We ran PET-OMat-S+D3(BJ) (machine-learned potential) on ordered In0.75Ga0.25N in P-43m (+0.75% biaxial strain in the (001) plane) and found that its energy relative to the unstrained cell is 0.855 meV/atom and its mean in-plane stress, positive in tension is 1.244 GPa.
We ran PET-MAD-S 1.6 (machine-learned potential) on NiSb2 in Pnnm (+1.6% biaxial strain in the (010) plane, other dimensions held) and found that its energy relative to the unstrained cell is 6.367 meV/atom and its mean in-plane stress, positive in tension is 2.925 GPa.
We ran PET-MAD-S 1.6 (machine-learned potential) on Sn2Si6C7Ge in P3m1 (-3% biaxial strain in the (0001) plane) and found that its energy relative to the unstrained cell is 24.91 meV/atom and its mean in-plane stress, positive in tension is -7.997 GPa.
When a sheet of Hg6Si2O7 (-2.4% uniaxial strain along a shortest lattice vector) is calculated with PET-MAD-S 1.6 (machine-learned potential), the energy relative to the unstrained cell is 1.029 meV/atom and the uniaxial stress, positive in tension is -0.389 N/m.
When rock salt LaSb (+2% biaxial strain in the (001) plane) is calculated with vdW-DF2, the energy relative to the unstrained cell is 10.20 meV/atom and the mean in-plane stress, positive in tension is 1.990 GPa.
We ran DFT-PBEsol on ordered InP0.5As0.5 in P3m1 (-1% uniaxial strain along [0001]) and found that its energy relative to the unstrained cell is 0.872 meV/atom and its uniaxial stress, positive in tension is -1.036 GPa.
We ran MEAM (force field) on MnFeNi6 in P4/mmm (+1.2% biaxial strain in the (110) plane) and found that its energy relative to the unstrained cell is 3.317 meV/atom and its mean in-plane stress, positive in tension is 3.868 GPa.
When GeO2 in C2221 (+2% biaxial strain in the (001) plane, other dimensions held) is calculated with DFT-PBEsol, the energy relative to the unstrained cell is 1.867 meV/atom and the mean in-plane stress, positive in tension is 1.252 GPa.
When ordered Ta0.5Nb0.5WCN in Pmm2 (+1.5% biaxial strain in the (001) plane) is calculated with DFT-r2SCAN (remark: doubtful), the energy relative to the unstrained cell is 12.00 meV/atom.
When GeSiN2O in Cm (-0.5% uniaxial strain along [100]) is calculated with PET-MAD-S 1.6 (machine-learned potential), the energy relative to the unstrained cell is 0.191 meV/atom and the uniaxial stress, positive in tension is -0.933 GPa.
When ferroelectric orthorhombic HfO2 (+2.4% biaxial strain in the (010) plane, other dimensions held) is calculated with PET-OMat-S (machine-learned potential), the energy relative to the unstrained cell is 15.05 meV/atom and the mean in-plane stress, positive in tension is 6.180 GPa.
When ordered CoNiGe0.5Si1.5 in Pm (-4.5% biaxial strain in the (100) plane) is calculated with GFN1-xTB (tight binding), the energy relative to the unstrained cell is 21.50 meV/atom and the mean in-plane stress, positive in tension is -6.405 GPa.
We ran MACE-MPA-0 (machine-learned potential) on MnSiN2 in Pna21 (+1.5% shear strain between [100] and [001]) and found that its energy relative to the unstrained cell is 0.377 meV/atom and its shear stress is 0.729 GPa.
We ran SevenNet-l3i5 (machine-learned potential) on NiAs-type NiS (+2% uniaxial strain along [1-100]) and found that its energy relative to the unstrained cell is 0.600 meV/atom and its uniaxial stress, positive in tension is 0.648 GPa.
When MgCu2TiO4 in C2/m (+1% biaxial strain in the (100) plane) is calculated with DFT-PBE, the energy relative to the unstrained cell is 1.287 meV/atom and the mean in-plane stress, positive in tension is 2.029 GPa.
We ran MACE-MPA-0 (machine-learned potential) on PdPtNi2O4 in C2/m (+1.2% biaxial strain in the (100) plane) and found that its energy relative to the unstrained cell is 1.949 meV/atom and its mean in-plane stress, positive in tension is 2.264 GPa.
When CuAl3 in R-3m (+1.5% biaxial strain in the (11-20) plane, other dimensions held) is calculated with PET-OMat-S (machine-learned potential), the energy relative to the unstrained cell is 4.384 meV/atom and the mean in-plane stress, positive in tension is 2.992 GPa.
We ran SevenNet-l3i5 (machine-learned potential) on HfTiNbN3 in I4mm (+1% uniaxial strain along [110]) and found that its energy relative to the unstrained cell is 1.311 meV/atom and its uniaxial stress, positive in tension is 3.787 GPa.
When MnP-type NiSi in Pnma (-1.6% biaxial strain in the (001) plane) is calculated with PET-OMat-S (machine-learned potential) (remark: doubtful: it relaxed to a cell whose proportions differ from the given one's by over 8%), the energy relative to the unstrained cell is 5.283 meV/atom and the mean in-plane stress, positive in tension is -4.445 GPa.
When tetragonal PbTiO3 in P4mm (+2.4% biaxial strain in the (001) plane) is calculated with DFT-PBEsol, the energy relative to the unstrained cell is 8.019 meV/atom.
We ran MACE-MPA-0 (machine-learned potential) on ordered Mg2Ge0.5Si0.5O4 in P3m1 (+1.5% biaxial strain in the (0001) plane) and found that its energy relative to the unstrained cell is 3.073 meV/atom and its mean in-plane stress, positive in tension is 2.861 GPa.
We ran PET-OMat-S (machine-learned potential) on Fe2Pt3Ni3 in Pmm2 (+2.4% biaxial strain in the (001) plane, other dimensions held) and found that its energy relative to the unstrained cell is 19.43 meV/atom and its mean in-plane stress, positive in tension is 9.596 GPa.
We ran DFT-PBE on WMoO6 in Cmm2 (+2% uniaxial strain along [100]) and found that its energy relative to the unstrained cell is 2.048 meV/atom and its uniaxial stress, positive in tension is 2.254 GPa.
When KNbO3 in Pm-3m (+2% biaxial strain in the (001) plane, other dimensions held) is calculated with DFT-PBE, the energy relative to the unstrained cell is 13.90 meV/atom and the mean in-plane stress, positive in tension is 8.053 GPa.